Task: estimate the HSE06+D3 result for C18H12N4 (P-1, no. 2) (at a pressure of 2 GPa) (remark: doubtful).
Answer: hole conductivity effective mass (directional harmonic mean) 0.607 m0

Q: What does PET-OMat-S (machine-learned potential) give for YInTi2O7 (Imma)?
A: The GH is 73.83 GPa, the Hill-averaged Young's modulus is 194.8 GPa, the polycrystalline Poisson's ratio ν (Hill average) is 0.320, the polycrystalline longitudinal sound velocity is 7.265 km s⁻¹, the aggregate shear-wave velocity VS is 3.741 km s⁻¹ and the Debye temperature from elastic wave velocities is 548.2 K.

Q: What does hybrid DFT (HSE06) give for Cu6InSn (P-6m2, no. 187)?
A: The calculated band-gap energy is 0.00 eV.

Task: estimate the PET-MAD-S 1.6 (machine-learned potential) result for Sc2Pt6B (Fm-3m, no. 225) (remark: doubtful: the cell is unstable against strain in DFT).
Answer: K0 180 GPa

Q: What does DFT (PBEsol) give for LaNiAs (P63/mmc, no. 194) (lattice parameters set to LaNiSb values)?
A: The ⟨dNN⟩ is 2.771 Å and the average distance from the As site to its 3 nearest neighbors is 2.522 Å.

Q: What does DFT (r2SCAN) give for NbMn2Ga (Fm-3m, no. 225) (nonmagnetic calculation)?
A: The volume per atom is 13.0 Å^3/atom.

As measured, Ba2NiF6 (I4/mmm) has an ordered moment of 1.9 μB (tetragonal, for Ni, 4.2 K).
Task: estimate the hybrid DFT (HSE06) result for Ba2NiF6 (I4/mmm, no. 139).
Answer: highest spin moment of any atom 1.799 μ_B

Q: What does DFT (PBEsol) give for Cs2PdS2 (Cmc21, no. 36)?
A: The formation energy is -0.91 eV/atom.